Calculated properties

| Compound | System | Theory | Remark | Result |
|---|---|---|---|---|
| clean tungsten (110) surface | reaction [C5H14NSi]* + HfCp2Me2 → Me* + [C5H14NSi]Hf(C5H5)2Me* (HfCp2Me2 = bis(cyclopentadienyl)dimethylhafnium) at a full inhibitor layer of (dimethylamino)trimethylsilane (bound by SiMe3(NMe2) → SiC5H14N* + ½ H2; 2.0 per nm²), 1.48 nm² slab cell, gas phase at 10 Pa | transition-state theory on rev-vdW-DF2//r2SCAN+rVV10 | not checked against measurements; from a constrained structure, not a true saddle; other bonds change too; the product can fall back, so it assumes a further step that takes 1 s; with estimated vibrations | log10 of the site-normalised net rate (s⁻¹) at 150 °C, parallel reactions not considered -19.4; log10 of the site-normalised net rate (s⁻¹) at 250 °C, parallel reactions not considered -16.5; log10 of the site-normalised net rate (s⁻¹) at 350 °C, parallel reactions not considered -15.9 |
| amorphous Al2O3 with 7.2 OH/nm² | reaction O-H* + MoCl5 → O-MoCl4* + HCl at a full inhibitor layer of acetic acid (bound by AcOH + OH* → C2H3O2* + H2O; 5.4 per nm²), less one molecule per cell,, 1.11 nm² slab cell, gas phase at 10 Pa | transition-state theory on HSE06-D3(BJ)//r2SCAN+rVV10 | not checked against measurements; a surface atom is drawn up, over an unknown barrier; from a constrained structure, not a true saddle; one patch of a glass that a learned potential made; the reference layer relaxed to a lower form; the slab has a lower form; the top may be a constrained point on the way into the layer; with estimated vibrations | log10 of the site-normalised net rate (s⁻¹) at 250 °C, parallel reactions not considered -14.5; log10 of the site-normalised net rate (s⁻¹) at 400 °C, parallel reactions not considered -11.8; log10 of the site-normalised net rate (s⁻¹) at 550 °C, parallel reactions not considered -10.1 |
| clean copper (111) surface | reaction MoO2Cl2 → MoO2Cl* + Cl* at a full inhibitor layer of butylphosphonic acid (bound by BuPO3H2 → PC4H10O3* + ½ H2; 5.4 per nm²), 1.48 nm² slab cell, gas phase at 10 Pa | transition-state theory on r2SCAN+rVV10 | not checked against measurements; from a constrained structure, not a true saddle; includes a rearrangement of the surface; the inhibitors move aside, over an unknown barrier; the product can fall back, so it assumes a further step that takes 1 s; the top may be a constrained point on the way into the layer; with estimated vibrations | log10 of the site-normalised net rate (s⁻¹) at 250 °C, parallel reactions not considered -15.9; log10 of the site-normalised net rate (s⁻¹) at 400 °C, parallel reactions not considered -15.1; log10 of the site-normalised net rate (s⁻¹) at 550 °C, parallel reactions not considered -14.6 |
| amorphous Si3N4 surface with 4.3 NH2 nm⁻² and 4.3 NH nm⁻² | reaction Ru(dmbd)(CO)3 → RuC9H10O3(NH2)* (in which the surface's Si-N bond parts, with what it took from the surface in brackets; Ru(dmbd)(CO)3 = tricarbonyl(2,3-dimethylbutadiene)ruthenium) at a full inhibitor layer of acetic acid (bound by AcOH + NH2* → C2H3O2* + NH3; 4.3 per nm²), 1.16 nm² slab cell, gas phase at 10 Pa | transition-state theory on optB88-vdW//r2SCAN+rVV10 | not checked against measurements; its edge-sharing tetrahedra may be unusually reactive; one patch of a glass that a learned potential made; the slab has a lower form; with estimated vibrations | log10 of the site-normalised net rate (s⁻¹) at 150 °C, parallel reactions not considered -14.0; log10 of the site-normalised net rate (s⁻¹) at 250 °C, parallel reactions not considered -12.0; log10 of the site-normalised net rate (s⁻¹) at 350 °C, parallel reactions not considered -11.4 |
| bare TiN(100) | reaction Mo(cht)(CO)3 → C10H7MoO3* + H* (by C-H scission, on the surface's metal atoms; Mo(cht)(CO)3 = tricarbonyl(cycloheptatriene)molybdenum) at a full inhibitor layer of butylphosphonic acid (bound by BuPO3H2 → PC4H10O3* + ½ H2; 5.6 per nm²), less one molecule per cell,, 1.78 nm² cell, gas at 10 Pa | transition-state theory on r2SCAN+rVV10 | not checked against measurements; from a constrained structure, not a true saddle; its electronic state is in doubt; the final products' energy is unknown; with estimated vibrations | log10 of the site-normalised net rate (s⁻¹) at 150 °C, parallel reactions not considered -47.1; log10 of the site-normalised net rate (s⁻¹) at 250 °C, parallel reactions not considered -38.7; log10 of the site-normalised net rate (s⁻¹) at 350 °C, parallel reactions not considered -33.0 |
| clean ruthenium (0001) surface | reaction Ru(chd)(CO)3 → Ru(chd)(CO)2* + CO* (Ru(chd)(CO)3 = tricarbonyl(1,3-cyclohexadiene)ruthenium) at a full inhibitor layer of trimethoxy(propyl)silane (bound by Si(nPr)(OMe)3 → SiC6H15O3* + ½ H2; 1.9 per nm²), 1.57 nm² slab cell, gas phase at 10 Pa | transition-state theory on r2SCAN+rVV10 | not checked against measurements; from a constrained structure, not a true saddle; the inhibitors move aside, over an unknown barrier; the rate leaves out the wait in a deeper state, so may be far too fast; the top may be a constrained point on the way into the layer; with estimated vibrations | log10 of the site-normalised net rate (s⁻¹) at 150 °C, parallel reactions not considered -10.4; log10 of the site-normalised net rate (s⁻¹) at 250 °C, parallel reactions not considered -8.8; log10 of the site-normalised net rate (s⁻¹) at 350 °C, parallel reactions not considered -7.7 |
| amorphous TiO2 with 4.1 OH/nm² | reaction [C4H11O3P]* + Ru(tmm)(CO)3 → [C4H11O3P]Ru(tmm)(CO)2* + CO (Ru(tmm)(CO)3 = tricarbonyl(trimethylenemethane)ruthenium) at a full inhibitor layer of butylphosphonic acid (bound by BuPO3H2 + OH* → PC4H10O3* + H2O; 3.4 per nm²), 1.46 nm² slab cell, gas phase at 10 Pa | transition-state theory on HSE06-D3(BJ)//r2SCAN+rVV10 | not checked against measurements; an unconfirmed saddle; one patch of a glass that a learned potential made; the separated products may be too high; with estimated vibrations | log10 of the site-normalised net rate (s⁻¹) at 150 °C, parallel reactions not considered -14.0; log10 of the site-normalised net rate (s⁻¹) at 250 °C, parallel reactions not considered -11.5; log10 of the site-normalised net rate (s⁻¹) at 350 °C, parallel reactions not considered -9.8 |
| disordered RuO2 layer on Ru(0001), with 3.8 OH per nm² (a model of ruthenium's native oxide) | reaction Ru(tmm)(CO)3 → Ru(CO)3* + tmm* (Ru(tmm)(CO)3 = tricarbonyl(trimethylenemethane)ruthenium), 1.57 nm² cell, gas at 10 Pa | transition-state theory on optB88-vdW//r2SCAN+rVV10 | r2SCAN+rVV10 missed its lab check on sticking probabilities; includes a change of the surface's moments; its electronic state is in doubt; one patch of a glass that a learned potential made; the adsorbed molecule has a nearly broken bond; the product can fall back, so it assumes a further step that takes 1 s; with estimated vibrations | log10 of the site-normalised net rate (s⁻¹) at 150 °C, parallel reactions not considered -11.5; log10 of the site-normalised net rate (s⁻¹) at 250 °C, parallel reactions not considered -11.0; log10 of the site-normalised net rate (s⁻¹) at 350 °C, parallel reactions not considered -11.5; log10 of the site-normalised net rate (s⁻¹) at 450 °C, parallel reactions not considered -11.8 |
| AlN(0001), with NH2 on three in four of the top Al atoms and NH3 on the rest | reaction Hacac → C5H7O2* + H* (Hacac = acetylacetone (enol)), 1.00 nm² cell, gas at 10 Pa | transition-state theory on HSE06-D3(BJ)//r2SCAN+rVV10 | r2SCAN+rVV10 missed its lab check on sticking probabilities; from a constrained structure, not a true saddle; the polar slab has an unscreened field; the product can fall back, so it assumes a further step that takes 1 s; with estimated vibrations | log10 of the site-normalised net rate (s⁻¹) at 150 °C, parallel reactions not considered -7.2; log10 of the site-normalised net rate (s⁻¹) at 250 °C, parallel reactions not considered -8.3; log10 of the site-normalised net rate (s⁻¹) at 350 °C, parallel reactions not considered -9.0; log10 of the site-normalised net rate (s⁻¹) at 450 °C, parallel reactions not considered -9.5 |
| amorphous SiO2 with 4.1 OH/nm² | reaction [C7H17NO2Si]H* + HfCl4 → [C7H17NO2Si]HfCl3* + HCl at a full inhibitor layer of (3-aminopropyl)triethoxysilane (bound by APTES + H* → SiC7H18NO2* + C2H6O; 1.4 per nm²), 1.45 nm² slab cell, gas phase at 10 Pa | transition-state theory on r2SCAN+rVV10 | not checked against measurements; from a constrained structure, not a true saddle; one patch of a glass that a learned potential made; the products lie above the transition state; the slab has a lower form; with estimated vibrations | log10 of the site-normalised net rate (s⁻¹) at 150 °C, parallel reactions not considered -5.3; log10 of the site-normalised net rate (s⁻¹) at 250 °C, parallel reactions not considered -4.0; log10 of the site-normalised net rate (s⁻¹) at 350 °C, parallel reactions not considered -3.2 |
| clean molybdenum (110) surface | reaction MoOF4 → MoOF3* + F* at a full inhibitor layer of bis(dimethylamino)dimethylsilane (bound by SiMe2(NMe2)2 → SiC6H17N2* + ½ H2; 2.0 per nm²), less one molecule per cell,, 1.54 nm² slab cell, gas phase at 10 Pa | transition-state theory on r2SCAN+rVV10 | not checked against measurements; the product can fall back, so it assumes a further step that takes 1 s; with estimated vibrations | log10 of the site-normalised net rate (s⁻¹) at 250 °C, parallel reactions not considered 1.6; log10 of the site-normalised net rate (s⁻¹) at 400 °C, parallel reactions not considered 1.3; log10 of the site-normalised net rate (s⁻¹) at 550 °C, parallel reactions not considered 1.0 |
| hydroxylated monoclinic ZrO2(-111), with 4.5 bridging OH per nm² | reaction MoO2Cl2 → MoO2Cl* + Cl*, 1.33 nm² cell, gas at 10 Pa | transition-state theory on rev-vdW-DF2//r2SCAN+rVV10 | this method missed its lab check on sticking probabilities; includes a rearrangement of the surface; other bonds change too; the product can fall back, so it assumes a further step that takes 1 s; with estimated vibrations | log10 of the site-normalised net rate (s⁻¹) at 150 °C, parallel reactions not considered -0.9; log10 of the site-normalised net rate (s⁻¹) at 250 °C, parallel reactions not considered -0.7; log10 of the site-normalised net rate (s⁻¹) at 350 °C, parallel reactions not considered -0.7; log10 of the site-normalised net rate (s⁻¹) at 450 °C, parallel reactions not considered -0.7 |